Computed values

Within DFT (r2SCAN), WCsO₃F (P1) is found to have an energy of formation of -2.60 eV/atom. Within DFT (r2SCAN), CaZnSe₄C₄N₄ (P1̄) is found to have an energy of formation of -0.10 eV/atom. Within DFT-PBEsol, Zr3Ni16Ru4P6 (Cm) is found to have an energy of formation of -0.64 eV/atom. Li₃SbS₃ (R3c) was studied in r²SCAN+rVV10, where its energy of formation equals -1.09 eV/atom. Within r²SCAN+rVV10, Bi₂Pt (Fm3̄m) is found to have an energy of formation of -0.20 eV/atom. Nb2TcOs (Fm-3m) was studied in DFT (r2SCAN), where its energy of formation equals -0.34 eV/atom. Within DFT (r2SCAN), IrCsH₃ (P6₃/mmc) is found to have an energy of formation of -0.22 eV/atom. HgCdS2 (C2/c) was studied in r²SCAN+rVV10, where its energy of formation equals -0.49 eV/atom. Within vdW-DF-cx, PtLiH (P4/mmm) is found to have an energy of formation of -0.41 eV/atom. Within DFT (r2SCAN), AlPt₂Li (P4/mmm) is found to have an energy of formation of -0.96 eV/atom. K2Li7Au (Amm2) was studied in DFT (r2SCAN), where its energy of formation equals -0.11 eV/atom. Measurements on AlO2H (boehmite, Cmcm) find a formation enthalpy of -990.4 kJ/mol (298.15 K). AlO₂H (Pmn2₁) was studied in r²SCAN+rVV10, where its energy of formation equals -2.53 eV/atom. Within DFT (r2SCAN), AlLaCa₂O₅ (P4mm) is found to have an energy of formation of -3.40 eV/atom. Within DFT (r2SCAN), Tl₃Pd₂Na (P6/mmm) is found to have an energy of formation of -0.09 eV/atom. CaSrIBr₃ (P2₁/c) was studied in r²SCAN+rVV10, where its energy of formation equals -2.23 eV/atom. In experiments on LiBF4 (orthorhombic), the formation enthalpy is -1876 kJ/mol (298.15 K). LiBF₄ (Pmn2₁) was studied in DFT (r2SCAN), where its energy of formation equals -3.17 eV/atom. Ti₄La₄SrO₁₅ (P3̄c1) was studied in DFT (r2SCAN), where its energy of formation equals -3.60 eV/atom. Within r²SCAN+rVV10, Hg₃SbF₆ (P3̄m1) is found to have an energy of formation of -1.79 eV/atom. As measured, CoTe2 (Pnnm) has a formation enthalpy of -19.5 kcal/mol (measured at 603-723 K, corrected to 298 K with estimated heat capacity change, emf cell). Within DFT (r2SCAN), pyrite-type CoTe₂ is found to have an energy of formation of -0.14 eV/atom. GeNH₃Br₂ (Cm) was studied in r²SCAN+D4, where its energy of formation equals -0.54 eV/atom. K₂PdC₄N₄ (P1̄) was studied in hybrid DFT (HSE06), where its energy of formation equals -0.15 eV/atom. Within DFT (r2SCAN), InNb₂TaC₂ (P6₃/mmc) is found to have an energy of formation of -0.61 eV/atom. SbAsBr₆ (P31c) was studied in r²SCAN+D3, where its energy of formation equals -0.56 eV/atom. Within DFT (r2SCAN), NiSi₂P₃ (P1) (NM calculation) is found to have an energy of formation of -0.30 eV/atom. Within r²SCAN+rVV10, TlNaF₄ (P4/mmm) is found to have an energy of formation of -2.42 eV/atom. Si₂P₃ (Imm2) was studied in DFT (r2SCAN), where its energy of formation equals 0.00 eV/atom. CdNa₂Te₂ (Ibam) was studied in r²SCAN+rVV10, where its energy of formation equals -0.86 eV/atom. BiScB₂O₆ (R3̄) was studied in DFT (r2SCAN), where its energy of formation equals -2.63 eV/atom. Rh₃Sr₂As (R3̄m) was studied in DFT-PBE, where its energy of formation equals -0.51 eV/atom. Re₃Mo₅ (Im3̄m) was studied in DFT (r2SCAN), where its energy of formation equals 0.04 eV/atom. RuLiAs (P4/nmm) was studied in DFT-PBE, where its energy of formation equals -0.52 eV/atom. Os₂BaP₂ (I4/mmm) was studied in DFT (r2SCAN), where its energy of formation equals -0.81 eV/atom.